Computed values

AlMe3 adsorbed on fluorinated MgO(111), with 13.1 bridging F per nm², coverage 1.09 per nm², intact by r2SCAN+rVV10 => net atoms-in-molecules (Bader) charge on the adsorbate 0.04 e, adsorption-induced change in vacuum level, ΔE_vac 0.36 eV
CH adsorbed on Co(0001) by rev-vdW-DF2 => net QTAIM charge on the adsorbate -0.51 e, adsorption-induced work function change at a coverage of one adsorbate per 0.85 nm² -0.17 eV, top harmonic vibrational frequency of the adsorbed species 2968 cm-1
ZrF4 on hydroxylated α-cristobalite SiO2(101) with 4.9 Q3 silanols per nm², coverage 0.61 per nm², intact by r2SCAN+rVV10 => net atoms-in-molecules (Bader) charge on the adsorbate -0.06 e, adsorption-induced change in vacuum level, ΔE_vac 0.55 eV
MoH(ads) on Mo(321) by rev-vdW-DF2 => net QTAIM charge on the adsorbate -0.44 e, adsorption-induced work function change at a coverage of one adsorbate per 1.11 nm² -0.03 eV, top harmonic vibrational frequency of the adsorbed species 1114 cm-1
atomic N adsorbed on TiN(111), with a full layer of O in the places of the next N, and H on one O in three, coverage 1.08 per nm² by r2SCAN+rVV10 (remark: an idealized termination; a bond of the surface opens) => net atoms-in-molecules (Bader) charge on the adsorbate -1.46 e, ΔΦ_ads 0.30 eV, absolute Hirshfeld spin moment of the adsorbate 0.00 μB
SiBrCH3 adsorbed on the Si-terminated TaSi2(10-12) surface by rev-vdW-DF2 => net QTAIM charge on the adsorbate -0.06 e, adsorption-induced work function change at a coverage of one adsorbate per 1.53 nm² -0.06 eV, top harmonic vibrational frequency of the adsorbed species 3031 cm-1
Mo(NH2)(OH) bound to the (001) face of β-Mo2N terminated by both molybdenum and nitrogen by rev-vdW-DF2 (remark: the program warned about an electronic state) => net QTAIM charge on the adsorbate -0.45 e, adsorption-induced work function change at a coverage of one adsorbate per 1.08 nm² -0.46 eV, top harmonic vibrational frequency of the adsorbed species 3540 cm-1
CH2CHCHCHCHCH ring adsorbed on Ru(10-15) by rev-vdW-DF2 => net QTAIM charge on the adsorbate -0.26 e, adsorption-induced work function change at a coverage of one adsorbate per 1.35 nm² -0.51 eV, top harmonic vibrational frequency of the adsorbed species 3084 cm-1
SiH2F on the Si-terminated IrSi(011) surface (axes b < a < c) by rev-vdW-DF2 (remark: some starts fell apart, so it may be short-lived) => net QTAIM charge on the adsorbate 0.54 e, adsorption-induced work function change at a coverage of one adsorbate per 1.57 nm² 0.04 eV, top harmonic vibrational frequency of the adsorbed species 2107 cm-1
RhH(PF3)2 adsorbate on the Al/Rh-terminated RhAl(110) facet by rev-vdW-DF2 => net QTAIM charge on the adsorbate -0.85 e, adsorption-induced work function change at a coverage of one adsorbate per 1.01 nm² 0.24 eV, top harmonic vibrational frequency of the adsorbed species 1334 cm-1
SF4 adsorbed on bare Cu(111), coverage 1.14 per nm², intact by r2SCAN+rVV10 => net atoms-in-molecules (Bader) charge on the adsorbate -0.26 e, ΔΦ_ads 0.03 eV
EtSH adsorbed on Si(100)-(2×1), with one OH and one H on each dimer, and every OH on the same side of the row, coverage 0.85 per nm², intact by r2SCAN+rVV10 => net atoms-in-molecules (Bader) charge on the adsorbate 0.05 e, adsorption-induced change in vacuum level, ΔE_vac -0.02 eV
adsorbed CH2NC on the Ru/Si-terminated (110) surface of CsCl-type RuSi by rev-vdW-DF2 => net QTAIM charge on the adsorbate -0.97 e, adsorption-induced work function change at a coverage of one adsorbate per 0.97 nm² -0.81 eV, top harmonic vibrational frequency of the adsorbed species 3142 cm-1
CH3CH(CH3)N(ads) on Ni(111) by rev-vdW-DF2 => net QTAIM charge on the adsorbate -0.52 e, adsorption-induced work function change at a coverage of one adsorbate per 0.85 nm² -0.72 eV, top harmonic vibrational frequency of the adsorbed species 3015 cm-1
CF2 adsorbed on bare hexagonal La2O3(0001), coverage 0.83 per nm², intact by r2SCAN+rVV10 (remark: at best metastable, as a reacted form is lower in r2SCAN+rVV10) => net atoms-in-molecules (Bader) charge on the adsorbate -0.20 e, adsorption-induced change in vacuum level, ΔE_vac 0.74 eV
SiMe4 adsorbed on Si0.5Ge0.5(100)-(2×1), with one H on each dimer atom, coverage 0.82 per nm², intact by r2SCAN+rVV10 (remark: one random arrangement of the alloy) => net atoms-in-molecules (Bader) charge on the adsorbate -0.02 e, adsorption-induced change in vacuum level, ΔE_vac -0.05 eV
Ti(CH3CH(CH3)O)3 adsorbed on Si-terminated C49-TiSi2(021) (axes a < c < b) by rev-vdW-DF2 => net QTAIM charge on the adsorbate -0.42 e, adsorption-induced work function change at a coverage of one adsorbate per 1.9 nm² -1.06 eV, top harmonic vibrational frequency of the adsorbed species 3026 cm-1
CH3CNC adsorbed on Rh(111) by rev-vdW-DF2 => net QTAIM charge on the adsorbate -0.35 e, adsorption-induced work function change at a coverage of one adsorbate per 1.01 nm² -0.30 eV, top harmonic vibrational frequency of the adsorbed species 3020 cm-1
Ti(CH2) adsorbate on γ-phase TiAl(110) with Al termination by rev-vdW-DF2 => net QTAIM charge on the adsorbate -0.66 e, adsorption-induced work function change at a coverage of one adsorbate per 1.37 nm² -0.25 eV, top harmonic vibrational frequency of the adsorbed species 3027 cm-1
In(acac)3 adsorbed on hydroxylated β-Ga2O3(010), with 5.8 terminal OH and 5.8 bridging OH per nm², coverage 0.49 per nm², intact by r2SCAN+rVV10 (remark: partly dissociated, with a bond stretched by over 18%) => net atoms-in-molecules (Bader) charge on the adsorbate 0.01 e, adsorption-induced change in vacuum level, ΔE_vac -0.61 eV
SiH2CH3 adsorbate on the silicon-terminated (112) face of tetragonal-phase MoSi2 by rev-vdW-DF2 => net QTAIM charge on the adsorbate 0.11 e, adsorption-induced work function change at a coverage of one adsorbate per 1.24 nm² -0.10 eV, top harmonic vibrational frequency of the adsorbed species 3020 cm-1
SiMe3(NHSiMe3) adsorbed on bare monoclinic ZrO2(-111), coverage 0.75 per nm², intact by r2SCAN+rVV10 (remark: at best metastable, as a reacted form is lower in r2SCAN+rVV10) => net atoms-in-molecules (Bader) charge on the adsorbate 0.05 e, adsorption-induced change in vacuum level, ΔE_vac -0.76 eV
freestanding MoS2 monolayer with adsorbed COS, coverage 0.72 per nm², intact by r2SCAN+rVV10 => net atoms-in-molecules (Bader) charge on the adsorbate 0.00 e, adsorption-induced change in vacuum level, ΔE_vac -0.06 eV
MeOH adsorbed on Ir(111), with a quarter layer of O in fcc hollows (2×2), coverage 0.98 per nm², intact by r2SCAN+rVV10 => net atoms-in-molecules (Bader) charge on the adsorbate 0.12 e, ΔΦ_ads -0.88 eV
(benzene)(1,3-cyclohexadiene)ruthenium adsorbed on diamond(100)-(2×1), with one H on each dimer atom, coverage 0.99 per nm², intact by r2SCAN+rVV10 => net atoms-in-molecules (Bader) charge on the adsorbate -0.01 e, adsorption-induced change in vacuum level, ΔE_vac -0.14 eV
ZnEt2 adsorbed on bare bixbyite In2O3(111), coverage 0.56 per nm², intact by r2SCAN+rVV10 (remark: at best metastable, as a reacted form is lower in r2SCAN+rVV10) => net atoms-in-molecules (Bader) charge on the adsorbate 0.03 e, adsorption-induced change in vacuum level, ΔE_vac -0.25 eV
GaCl3 on clean α-Al2O3(0001), coverage 0.73 per nm², intact by r2SCAN+rVV10 => net atoms-in-molecules (Bader) charge on the adsorbate -0.29 e, adsorption-induced change in vacuum level, ΔE_vac 0.29 eV
CF4-adsorbed hydroxylated anatase TiO2 (001) surface, 4.7 terminal OH groups/nm², coverage 0.78 per nm², intact by r2SCAN+rVV10 (remark: the real surface's reconstruction is left out) => net atoms-in-molecules (Bader) charge on the adsorbate -0.02 e, adsorption-induced change in vacuum level, ΔE_vac -0.06 eV
AlCl3 on a GaN(0001) slab with OH on three out of four top Ga atoms and H2O on the others, coverage 0.95 per nm², intact by r2SCAN+rVV10 (remark: the slab has an unscreened polarization field; the surface is metastable, as it has a lower form; a bond of the surface opens) => net atoms-in-molecules (Bader) charge on the adsorbate 0.18 e, adsorption-induced change in vacuum level, ΔE_vac 1.81 eV
SiI2N(C(CH3)(NCH(CH3)2))(CH(CH3)2) adsorbed on the Si termination of CoSi2(111) by rev-vdW-DF2 => net QTAIM charge on the adsorbate -0.33 e, adsorption-induced work function change at a coverage of one adsorbate per 1.49 nm² -0.95 eV, top harmonic vibrational frequency of the adsorbed species 3126 cm-1
adsorbed SiHN(C(CH3)(NCH(CH3)2))(CH(CH3)2) on NiSi(111) (Ni/Si termination) by rev-vdW-DF2 (remark: the surface itself rearranges) => net QTAIM charge on the adsorbate -0.23 e, adsorption-induced work function change at a coverage of one adsorbate per 1.54 nm² -1.35 eV, top harmonic vibrational frequency of the adsorbed species 3161 cm-1
AlMe3 adsorbed on β-Si3N4(10-10) with 4.5 NH2 and 4.5 NH per nm², coverage 0.76 per nm², intact by r2SCAN+rVV10 => net atoms-in-molecules (Bader) charge on the adsorbate -0.01 e, adsorption-induced change in vacuum level, ΔE_vac 0.64 eV